Calculations on P63/mmc MoTe2(0001) on R-3m GaGeTe(0001) with r²SCAN+rVV10 yield a work of separation of 0.246 J/m², a shortest distance across of 3.95 Å and an interface dipole of 0.0324 eV.